First-principles data

Within r2SCAN+SOC, Sc on the Ta site (site 1 of 2) in Hf3Ta2NbC6 (space group #156) (site fraction 1/6) is found to have an energy of substitution of -0.68 eV.
Fe substituting for Ga in beta-GaS (space group P63/mmc) (1 in 16) was studied in PET-OMat-S (machine-learned potential) (remark: doubtful: it includes the strain energy of another functional's geometry), where its energy of substitution equals 1.70 eV.
Within MACE-MPA-0 (machine-learned potential), Sn on the B site in BN (space group #216) (site fraction 1/27) is found to have an energy of substitution of 10.58 eV.
Rh substituting for Cu in delafossite YCuO2 (space group R-3m) (1 in 7) was studied in PET-OMat-S (machine-learned potential), where its energy of substitution equals 2.20 eV.
I on the Se site (site 3 of 3) in MoSSe (space group #156) (site fraction 1/12) was studied in rev-vdW-DF2, where its energy of substitution equals 1.54 eV.
Within r²SCAN, Sb on the Cr site in L12 CrPt3 (space group #221) (site fraction 1/8) (remark: doubtful) is found to have an energy of substitution of 0.66 eV.
Within SevenNet-0 (machine-learned potential), Au on the Ti site in Ti2C (space group #141) (site fraction 1/16) is found to have an energy of substitution of 2.29 eV.
Ti substituting for Nb in NbRh (space group P4/mmm) (1 in 16) was studied in SevenNet-0 (machine-learned potential), where its energy of substitution equals -0.70 eV.
Ga on the Co site in CoCr2O4 (space group #141) (site fraction 1/4) was studied in r²SCAN, where its energy of substitution equals -0.07 eV.
Ta substituting for Ti in TiAl2 (space group I41/amd) (1 in 8) was studied in MS1 (remark: doubtful: it includes the strain energy of another functional's geometry), where its energy of substitution equals 0.60 eV.
Ga on the B site in Al2BAs3 (space group #119) (site fraction 1/5) was studied in GGA-PBEsol, where its energy of substitution equals -2.00 eV.
Within HSE06, Cd on the Mg site in Mg2Rh5ZnB2 (space group #127) (site fraction 1/8) is found to have an energy of substitution of 1.15 eV.
Te on the As site in Rb4PtAs2 (space group #166) (site fraction 1/8) was studied in PET-OMat-S (machine-learned potential), where its energy of substitution equals -1.32 eV.
Within r2SCAN+D3(BJ)-ATM, Zr on the La site in Na2LaBiTe4 (space group #10) (site fraction 1/4) is found to have an energy of substitution of 2.48 eV.
Pb on the In site in InSnSb (space group #156) (site fraction 1/9) was studied in optB88-vdW (remark: doubtful: it includes the strain energy of another functional's geometry), where its energy of substitution equals 0.28 eV.
Within GGA-PBEsol, Sc on the In site in NaCl-type InAs (site fraction 1/16) (remark: doubtful) is found to have an energy of substitution of -1.90 eV.
Within HSE06, Al on the Ga site (16-fold site) in Y7Ga3N2 (space group #10) (site fraction 1/6) is found to have an energy of substitution of 0.33 eV.
Within r2SCAN-L, Y substituting for V (12-fold site) in V5Se4 (space group I4/m) (1 in 15) (remark: doubtful: it includes the strain energy of another functional's geometry) is found to have an energy of substitution of 1.55 eV.
I on the Se site in HfSe (space group #109) (site fraction 1/18) was studied in SCAN+rVV10 (remark: doubtful: it includes the strain energy of another functional's geometry), where its energy of substitution equals 3.16 eV.
Li substituting for Ir in Cr3Ir (space group Pm-3n) (1 in 8) was studied in GGA-PBEsol, where its energy of substitution equals 1.91 eV.
Within r²SCAN, Cu substituting for Ir in ZrIrRhIn (space group I-4m2) (1 in 8) is found to have an energy of substitution of 1.47 eV.
Sn on the Cr site (site 1 of 2) in MnCr2TiSe6 (space group #146) (site fraction 1/6) was studied in PET-OMat-S (machine-learned potential), where its energy of substitution equals 0.68 eV.
Al on the In site in CuInBrI3 (space group #1) (site fraction 1/5) was studied in HSE06 (remark: doubtful: it includes the strain energy of another functional's geometry), where its energy of substitution equals -0.84 eV.
Within r²SCAN, In substituting for V in a sheet of HfVS2Se2 (1 in 6) is found to have an energy of substitution of 1.75 eV.
Within r²SCAN, Bi on the Ta site in Ba3Ta4O12 (space group #229) (site fraction 1/8) is found to have an energy of substitution of 5.38 eV.
Within GGA-PBEsol, Si on the S site (site 6 of 8) in ZnS (space group #156) (site fraction 1/24) (remark: doubtful) is found to have an energy of substitution of 4.48 eV.
Within r2SCAN+rVV10, I on the Te site (site 3 of 4) in ordered Mg0.375Zn0.625Se0.5Te0.5 (space group #6) (site fraction 1/8) (remark: doubtful: it includes the strain energy of another functional's geometry) is found to have an energy of substitution of 1.14 eV.
Ge on the Pb site (site 3 of 3) in Pb5Sn3Te8 (space group #65) (site fraction 1/10) was studied in LDA, where its energy of substitution equals 0.72 eV.
Within MACE-MPA-0 (machine-learned potential), Zr substituting for Ga in B2 CoGa (space group Pm-3m) (1 in 16) is found to have an energy of substitution of -0.11 eV.
Bi on the Se site (site 3 of 4) in ordered In0.125Ga0.875Se0.5S0.5 (space group #6) (site fraction 1/8) was studied in PET-OMat-S+D3(BJ) (machine-learned potential), where its energy of substitution equals 2.12 eV.
Within r²SCAN, Ni substituting for Mn in TiMnRh2 (space group P4/mmm) (1 in 8) is found to have an energy of substitution of 1.24 eV.
Within r²SCAN, Zn on the In site (next to 1 As and 3 Sb) in In2Al4AsSb5 (space group #1) (site fraction 1/4) (remark: doubtful) is found to have an energy of substitution of 0.52 eV.